[DFT (r2SCAN)] ordered Hg0.25Zn0.75S (210) in Pmn21: specific surface energy = 0.41 J m-2
[DFT (r2SCAN)] YReFe2B2 in R-3m: magnetic moment per atom = 0.00 μ_B/atom
[DFT (r2SCAN)] Ag2CdO4 in I41/a, gap: HSE06, wavelength: 589, thickness: 500: calculated Kane energy at the minimum direct band gap = 0.00 eV
[r2SCAN+rVV10] Na(H2S)(SeH) in C2/m, (22-1) surface plane: ionization potential (IP) = 5.71 eV
[DFT (r2SCAN)] LaBeSi2 in P-3m1: atomic volume = 19.6 Å³ per atom
[r2SCAN+U] Mg11Mn8Fe2Ge8VO40 in R-3m (remark: the magnetic order is undecided): magnetic moment per atom = 0.16 μ_B/atom
[DFT (r2SCAN)] Cu2Ga2O5 in P4/mmm: magnetic moment per atom = 0.00 μ_B/atom
[the RPA on formation and cohesion (on r2SCAN's orbitals)] YCoSi2 in P21/m (remark: from ferromagnetic hcp Co): E_f (RPA) = -0.71 eV atom⁻¹
[PBEsol+DMFT at 600 K with a fixed double counting] tricobalt boride in Pnma, double counting: fixed, bands: pbesol, kelvin: 600: smaller of the magnetic-ion shares of the valence and conduction band edge states in DMFT, taken as 0 when no gap exists or a wide band sets it = 0.00 %
[GW (G₀W₀@HSE06)] KTlBiF6 in Pmmm: calculated band gap = 4.80 eV
[r2SCAN+D4] Sb4As2Te3 (0001) in P-3m1: specific surface energy = 0.18 J m-2
[r2SCAN+D4] Nb2O3I4 (20-1) in C2/c: specific surface energy = 0.17 J m-2
[hybrid DFT (HSE06)] La2Tc3O9 in Imma: calculated min. direct gap = 2.59 eV, D_calc = 6.56 g/cm3, formation energy ΔEcp relative to the most competing phases = 36 meV atom⁻¹
[DFT (r2SCAN)] Ti5VNi4 (110) in P4/m: specific surface energy = 2.26 J m-2
[DFT (r2SCAN)] NaPdZn in P4/mmm: D_calc = 5.09 g/cm3, formation energy ΔEcp relative to the most competing phases = 33 meV atom⁻¹, cohesive energy (E_coh) = 2.58 eV atom⁻¹, total DOS at the Fermi energy = 0.29 per eV per atom
[r2SCAN+U+rVV10] CuNi2O4 in P-1: rigidity modulus = 52 GPa, Young's modulus = 137 GPa
[hybrid DFT (HSE06)] Ba6In4NOClF24 in Pm: calculated min. direct gap = 2.17 eV
[DFT (r2SCAN)] GeSi2N4 in Cc: D_calc = 3.96 g/cm3, formation energy ΔEcp relative to the most competing phases = 3 meV atom⁻¹
[DFT (r2SCAN)] AuGaSiO5 in C2/m: atomic volume = 12.8 Å³ per atom
[DFT (r2SCAN)] LaTiVO6 in P-1: calculated band gap = 3.13 eV
[DFT (r2SCAN)] Zr6SnSi2 in P-62m: enthalpy of formation = -0.61 eV atom⁻¹
[r2SCAN+rVV10] Hg2Te in P21: D_calc = 9.36 g/cm3, formation energy ΔEcp relative to the most competing phases = 15 meV atom⁻¹, cohesive energy (E_coh) = 1.42 eV atom⁻¹, total DOS at the Fermi energy = 0.10 per eV per atom
[r2SCAN+rVV10] Cs4VS4 in P42/nmc (remark: the magnetic order is undecided): magnetic moment per atom = 0.11 μ_B/atom
[r2SCAN+U+rVV10] FeNb2O7 in C2/c (remark: the magnetic order is undecided): magnetic moment per atom = 0.40 μ_B/atom